First-principles data

at 0 K, r2SCAN run on BaNbO3F (Cmc2_1, orthorhombic) finished: largest clamped electro-optic coefficient = 69.01 pm/V, n³r^S in the optimum orientation = 547.5 pm/V, largest clamped electro-optic figure of merit n³r/ε with ε along the field = 10.56 pm/V
at 0 K, r2SCAN run on TlVOF4 (P4, tetragonal) finished: largest clamped electro-optic coefficient = 4.10 pm/V, largest n³r at constant strain = 20.7 pm/V, clamped n³r/ε in the optimal direction (ε parallel to the applied field) = 1.60 pm/V
at 0 K, PBEsol run on Al2AsHTe (P3m1) finished: largest clamped electro-optic coefficient = 2.44 pm/V, largest n³r at constant strain = 45.9 pm/V, largest clamped electro-optic figure of merit n³r/ε with ε along the field = 5.22 pm/V
at 0 K, r2SCAN+rVV10 run on RbNaAsH (P3m1) finished: largest clamped electro-optic coefficient = 4.62 pm/V, largest n³r at constant strain = 43.1 pm/V, clamped n³r/ε in the optimal direction (ε parallel to the applied field) = 5.57 pm/V
at 0 K, r2SCAN run on NaTaO2F2 (Pnc2, orthorhombic) finished: largest clamped electro-optic coefficient = 40.50 pm/V, n³r^S in the optimum orientation = 271.0 pm/V, largest clamped electro-optic figure of merit n³r/ε with ε along the field = 10.93 pm/V
at 0 K, r2SCAN run on TaSbO4 (Cc) finished: largest clamped electro-optic coefficient = 59.06 pm/V, n³r^S in the optimum orientation = 816.5 pm/V, largest clamped electro-optic figure of merit n³r/ε with ε along the field = 8.92 pm/V
at 0 K, r2SCAN run on AgAlSiSe4 (I-4, tetragonal) finished: largest clamped electro-optic coefficient = 3.89 pm/V, largest n³r at constant strain = 55.2 pm/V, clamped n³r/ε in the optimal direction (ε parallel to the applied field) = 6.69 pm/V
at 0 K, LDA run on PbCd5Ti7O20 (P1) finished: largest clamped electro-optic coefficient = 42.94 pm/V, largest n³r at constant strain = 728.7 pm/V, largest clamped electro-optic figure of merit n³r/ε with ε along the field = 8.02 pm/V
at 0 K, r2SCAN run on CsRbCl2F2 (I4mm, tetragonal) finished: largest clamped electro-optic coefficient = 11.84 pm/V, largest n³r at constant strain = 75.2 pm/V, clamped n³r/ε in the optimal direction (ε parallel to the applied field) = 5.60 pm/V
at 0 K, r2SCAN+rVV10 run on Ag3SbI6 (R3, rhombohedral) finished: largest clamped electro-optic coefficient = 12.16 pm/V, largest n³r at constant strain = 182.4 pm/V, clamped n³r/ε in the optimal direction (ε parallel to the applied field) = 17.46 pm/V
at 0 K, r2SCAN run on RbGeCl3 (Pna2_1, orthorhombic) finished: largest clamped electro-optic coefficient = 15.85 pm/V, largest n³r at constant strain = 87.7 pm/V, clamped n³r/ε in the optimal direction (ε parallel to the applied field) = 11.11 pm/V
at 0 K, r2SCAN run on LiNbO3-type ZnSnO3 finished: largest clamped electro-optic coefficient = 2.23 pm/V, n³r^S in the optimum orientation = 20.3 pm/V, largest clamped electro-optic figure of merit n³r/ε with ε along the field = 1.05 pm/V
at 0 K, the Pockels tensor run on KBaNbO4 (Pnma, orthorhombic) finished: largest clamped electro-optic coefficient = 0.00 pm/V, largest clamped electro-optic figure of merit n³r/ε with ε along the field = 0.00 pm/V, n³r^S in the optimum orientation = 0.0 pm/V
at 0 K, r2SCAN+rVV10 run on Cs2TeS2 (Imm2, orthorhombic) finished: largest clamped electro-optic coefficient = 29.94 pm/V, largest n³r at constant strain = 387.5 pm/V, clamped n³r/ε in the optimal direction (ε parallel to the applied field) = 36.17 pm/V
at 0 K, r2SCAN run on CaPb4(PO4)3(OH) (P6_3, hexagonal) finished: largest clamped electro-optic coefficient = 3.93 pm/V, n³r^S in the optimum orientation = 29.2 pm/V, largest clamped electro-optic figure of merit n³r/ε with ε along the field = 0.89 pm/V
at 0 K, r2SCAN run on Ba2HgZnS4 (P2_1, monoclinic) finished: largest clamped electro-optic coefficient = 2.07 pm/V, largest n³r at constant strain = 32.1 pm/V, largest clamped electro-optic figure of merit n³r/ε with ε along the field = 1.36 pm/V
at 0 K, the Pockels tensor run on NaZrTcH6 (R-3m, rhombohedral) finished: largest clamped electro-optic coefficient = 0.00 pm/V, clamped n³r/ε in the optimal direction (ε parallel to the applied field) = 0.00 pm/V, largest n³r at constant strain = 0.00 pm/V
at 0 K, r2SCAN run on LiGaGeSe4 (I-4, tetragonal) finished: largest clamped electro-optic coefficient = 4.60 pm/V, largest n³r at constant strain = 65.0 pm/V, clamped n³r/ε in the optimal direction (ε parallel to the applied field) = 7.78 pm/V
at 0 K, the Pockels tensor run on KCaI3 (Cmcm, orthorhombic) finished: largest clamped electro-optic coefficient = 0.00 pm/V, clamped n³r/ε in the optimal direction (ε parallel to the applied field) = 0.00 pm/V, largest n³r at constant strain = 0.00 pm/V
at 0 K, r2SCAN run on W3O6(BO3)2 (Cm, monoclinic) finished: largest clamped electro-optic coefficient = 18.07 pm/V, n³r^S in the optimum orientation = 127.8 pm/V, largest clamped electro-optic figure of merit n³r/ε with ε along the field = 15.60 pm/V
at 0 K, r2SCAN run on Zn2PI (I-42d) finished: largest clamped electro-optic coefficient = 8.81 pm/V, largest n³r at constant strain = 145.8 pm/V, largest clamped electro-optic figure of merit n³r/ε with ε along the field = 12.19 pm/V
at 0 K, r2SCAN run on K4LiNb3O10 (P6_3mc, hexagonal) finished: largest clamped electro-optic coefficient = 6.67 pm/V, largest n³r at constant strain = 34.0 pm/V, clamped n³r/ε in the optimal direction (ε parallel to the applied field) = 4.27 pm/V
at 0 K, r2SCAN+rVV10 run on K3WOHS4 (Pmn2_1, orthorhombic) finished: largest clamped electro-optic coefficient = 1.75 pm/V, largest n³r at constant strain = 11.5 pm/V, clamped n³r/ε in the optimal direction (ε parallel to the applied field) = 1.98 pm/V
at 0 K, r2SCAN run on Li4TiS3Br2 (Imm2, orthorhombic) finished: largest clamped electro-optic coefficient = 22.44 pm/V, largest n³r at constant strain = 322.4 pm/V, largest clamped electro-optic figure of merit n³r/ε with ε along the field = 12.08 pm/V